DFT results

* WSnS2Te2 in Cm, As substituting for Te (9-fold site), 1 in 12: PET-MAD-S 1.6 (machine-learned potential) (remark: doubtful: it includes the strain energy of another functional's geometry) energy of substitution 0.30 eV
* Sc4SSe5 in C2/m, P-for-Se substitution (site 1 of 3), substitution level 1/15: HSE12s density of states within about 0.4 eV of the Fermi energy 0.114 states/eV per atom